Computed values

We ran hybrid DFT (HSE06) on the neutral Ir vacancy in orthorhombic Ga2In2IrSr [Pmma, no. 51] (24-atom cell, from the pure elements) (remark: doubtful: it includes the strain energy of another functional's geometry) and found that its formation energy is 2.4 eV.
When substitutional Se on the P site (site 4 of 4) in triclinic Zr7P4 [P-1, no. 2] (1 in 16) is calculated with MACE-MPA-0 (machine-learned potential), the substitution energy is 0.7 eV.
We ran hybrid DFT (HSE06) on substitutional Li on the Au site (site 1 of 3) in orthorhombic In3Au4MgSr2 [C222, no. 21] (1 in 12) and found that its substitution energy is 0.2 eV.
We ran DFT (LDA) on Al substituting for Ga in H3GaNF3 [C2] (1 in 6) (remark: doubtful: it includes the strain energy of another functional's geometry) and found that its substitution energy is -3.6 eV.
We ran GAM on a neutral interstitial O atom in trigonal ZnRh2Y3Mg3 [P31m, no. 157] (27-atom cell) and found that its density of states within about 0.4 eV of the Fermi level is 0.618 states/eV per atom.
When substitutional O on the C site (next to 6 Hf) in tetragonal Zr3Hf4C2N5 [I4mm, no. 107] (25% O) is calculated with DFT (r2SCAN), the density of states within about 0.4 eV of the Fermi level is 0.288 states/eV per atom.
We ran SevenNet-0 (machine-learned potential) on hexagonal PdSrP [P-6m2, no. 187] (remark: without LO-TO splitting) and found that its highest zone-center phonon frequency is 198 cm⁻¹.
We ran DFT (r2SCAN) on orthorhombic Au3Mn2 [Fmmm, no. 69] and found that its density of states within about 0.4 eV of the Fermi level is 0.372 states/eV per atom and its largest spin moment on one atom is 4.113 μB.
When the tetragonal Ag2TiHf (110) surface [P4mm, no. 99] (9.4 Å film) is calculated with DFT (r2SCAN), the work function is 4.3 eV.
When an isolated sheet of tetragonal GaNi5Se2 [I4/mmm, no. 139] (2 layers) is calculated with hybrid DFT (HSE06), the work function is 5.0 eV.
We ran vdW-DF3-opt1 on the neutral Cu vacancy (6-fold site) in cubic SnCu5 [F-43m, no. 216] (24-atom cell, Cu-rich) (remark: doubtful: it includes the strain energy of another functional's geometry) and found that its formation energy is 0.7 eV.
When rhombohedral Cm3CdO4 [R-3m, no. 166] is calculated with DFT (r2SCAN), the largest spin moment on one atom is 6.560 μB.
We ran hybrid DFT (HSE06) on the hexagonal CmCl3 (0001) surface [P63/m, no. 176] (10.3 Å film) (remark: doubtful: it includes the strain energy of another functional's geometry) and found that its surface energy is 0.3 J/m².
We ran DFT-PBEsol on Ta2MoGa [P4/mmm] and found that its density of states within about 0.2 eV of the Fermi level is 0.615 states/eV per atom, its mean Fermi velocity is 3.819 10⁵ m/s, its shear modulus (Hill average) is 89.29 GPa, its Young's modulus (Hill average) is 234.6 GPa, its elastic constant C11 is 293.9 GPa and its elastic constant C12 is 180.8 GPa.
We ran vdW-DF2 on the neutral Mo vacancy (site 3 of 4) in trigonal Mo4S2SeTe5 [P3m1, no. 156] (36-atom cell, from the pure elements) (remark: doubtful: it includes the strain energy of another functional's geometry) and found that its formation energy is 2.6 eV.
We ran hybrid DFT (HSE06) on a neutral Pb vacancy (site 1 of 2) in Pb2HfTiO6 [Cm] (30-atom cell, from the pure elements) (remark: doubtful: it includes the strain energy of another functional's geometry) and found that its formation energy is 5.5 eV.
When a neutral Fe vacancy in YFeSi [P4/nmm] (24-atom cell) is calculated with DFT (r2SCAN), the density of states within about 0.4 eV of the Fermi level is 0.768 states/eV per atom.
We ran DFT (r2SCAN) on the monoclinic Al6NbTi (010) surface [C2/m, no. 12] (5.7 Å film) and found that its surface energy is 2.1 J/m².
We ran hybrid DFT (HSE06) on the hexagonal AuV4SiC2 (11-20) surface [P-6m2, no. 187] (4.4 Å film) and found that its calculated band gap is 0.0 eV.
When the (11-20) surface of SrMg2Rh [R3m] (6.9 Å film) is calculated with PBEsol+DMFT, the largest lasting moment of a d shell in the paramagnet is 0.032 μB, the largest instantaneous moment of a d shell is 0.855 μB and the mass enhancement of the quasiparticles is 1.026.
We ran SevenNet-0 (machine-learned potential) on trigonal Ir3Mg2Sb [P-3m1, no. 164] and found that its formation energy is -0.3 eV per atom.
When substitutional W on the Nb site in tetragonal AlIr2NbSr [I-4m2, no. 119] (1 in 5) is calculated with DFT (r2SCAN), the substitution energy is 1.0 eV.
When substitutional Ag on the Rh site in tetragonal PtRh2Sc [P4/mmm, no. 123] (12.5% Ag) is calculated with DFT-PBEsol, the density of states within about 0.4 eV of the Fermi level is 0.889 states/eV per atom.
We ran DFT (r2SCAN) on substitutional Mg on the Hf site in m-hafnium oxide (1 in 8) and found that its net spin moment of the cell is 2 μB and its largest spin moment on one atom is 0.617 μB.